Calculated properties

DFT-r2SCAN gives Ga$_{2}$MgRh$_{2}$Y (space group P$\bar{3}$m1) a D$_{calc}$ of 7.221 g/cc, an average nearest-neighbor distance of 2.635 angstrom, a cell parameter a of 4.287 angstrom, a length of lattice vector c of 6.626 angstrom and a mean bond length between the Ga site and its 4 nearest neighbours of 2.523 angstrom.